According to DFT-LDA, beta-InSe in #194 (ε_[1-100] = +2%, uniaxial) has an energy relative to the unstrained cell of 1.823 meV/atom and a uniaxial stress, positive in tension of 1.191 GPa.
At the rev-vdW-DF2 level, Hf3PbO8 in #71 ((001) biaxial strain, ε_∥ = -3%, ε_⊥ = 0) shows an energy relative to the unstrained cell of 41.06 meV/atom and a mean in-plane stress, positive in tension of -18.44 GPa.
At the MACE-MPA-0 (machine-learned potential) level, CuGaCl4 in I-4 (+2% biaxial strain in the (001) plane, other dimensions held) (remark: doubtful: it relaxed to a cell whose proportions differ from the given one's by over 8%) shows an energy relative to the unstrained cell of 0.820 meV/atom and a mean in-plane stress, positive in tension of 0.206 GPa.
At the SOGGA level, hexagonal CdSe (uniaxial [11-20] strain of -2.25%, laterally clamped) shows an energy relative to the unstrained cell of 3.804 meV/atom and a uniaxial stress, positive in tension of -1.690 GPa.
At the AM05+U level, Cu2CdSiS2Te2 in C2 (-1% uniaxial strain along [001]) shows an energy relative to the unstrained cell of 0.348 meV/atom and a uniaxial stress, positive in tension of -0.463 GPa.
According to SevenNet-0 (machine-learned potential), CsSrCO3F in #187 (+0.75% biaxial strain parallel to (11-20)) has an energy relative to the unstrained cell of 0.507 meV/atom and a mean in-plane stress, positive in tension of 0.585 GPa.
At the SG4 level, delafossite AgAlO2 in R-3m (+1.5% shear strain between [0001] and [11-20]) shows an energy relative to the unstrained cell of 0.140 meV/atom and a shear stress of 0.256 GPa.
At the PET-OMat-S (machine-learned potential) level, delafossite AgInO2 (uniaxial [1-100] strain of +2.4%, laterally clamped) shows an energy relative to the unstrained cell of 4.022 meV/atom and a uniaxial stress, positive in tension of 3.432 GPa.
According to PET-MAD-S 1.6+D3(BJ) (machine-learned potential), stannite Cu2HgSnSe4 in I-42m (+1.5% shear strain between [001] and [110]) has an energy relative to the unstrained cell of 0.458 meV/atom and a shear stress of 0.412 GPa.
At the r2SCAN meta-GGA level, BaS2 in #140 (+1% biaxial strain parallel to (001)) shows an energy relative to the unstrained cell of 1.461 meV/atom and a mean in-plane stress, positive in tension of 0.935 GPa.
According to DFT (PBEsol), MgSnN2 in #122 (ε_[100] = -1%, uniaxial) has an energy relative to the unstrained cell of 0.394 meV/atom and a uniaxial stress, positive in tension of -0.808 GPa.
According to PET-OMAD-S (machine-learned potential), Mg5Y in #65 (+3.6% [001]/[100] shear strain) has an energy relative to the unstrained cell of 3.010 meV/atom and a shear stress of 1.121 GPa.